compound	symmetry	theory	remark	result
VWP₂	#164	PET-OMat-S (machine-learned potential)	-	formation energy -0.61 eV per atom
ScPtCuIn	#216	HSE06 hybrid DFT	without LO-TO splitting	highest zone-center phonon frequency 228 cm⁻¹